Computed values

## IrInO4 in I41md, neutral In vacancy, 24-atom cell
DFT-r2SCAN results
mean outward displacement of first-shell atoms from the defect site: 0.064 Å
max. displacement of host atoms: 0.220 Å

## Al₄Au₃Ca₂Si₂(110) slab in Cmmm, 4.1-Å-thick slab
MS0 results
remark: doubtful
density of states within about 0.2 eV of the Fermi energy: 0.355 states/eV per atom

## Hf2SnS4Se2 in Cm, sheet, 1 layer
rev-vdW-DF2 results
remark: doubtful
E_vac − E_CBM: 5.57 eV

## SnTiHfS₆ in Cm, neutral F interstitial defect, relative to the pure elements, supercell of 27 atoms
rVV10 results
ΔEf: -2.22 eV

## GeI2 in P-3m1, sheet, 2 layers
rev-vdW-DF2 results
cleavage energy Ecl: 0.22 J/m2

## AlTi₇ in Fm-3m, neutral Al-site vacancy, supercell of 32 atoms
DFT-r2SCAN results
mean outward displacement of first-shell atoms from the defect site: 0.046 Å
max. displacement of host atoms: 0.046 Å

## AuTi₄C₂Sb in P-6m2
DFT-HSE06 results
density of states within about 0.4 eV of the Fermi energy: 0.461 states/eV per atom

## ordered TiPdIn₀.₅Ga₀.₅ in P-6m2, neutral In-site vacancy, supercell of 36 atoms
DFT-r2SCAN results
mean outward displacement of first-shell atoms from the defect site: -0.206 Å
max. displacement of host atoms: 0.734 Å

## PdLa in Pnma, Au replacing Pd, on 1 of 16 sublattice sites
DFT-r2SCAN results
substitutional energy: -0.10 eV

## Hf2PdAu3 in P4mm
DFT-PBEsol results
density of states within about 0.4 eV of the Fermi energy: 0.313 states/eV per atom

## Ti₂Zr₂C₃N in R-3m
DFT-PBEsol results
enthalpy of formation: -1.13 eV atom⁻¹

## Mo₃S₃I in R-3, Br replacing I, on 1 of 4 sublattice sites
DFT-PBEsol results
substitutional energy: -0.34 eV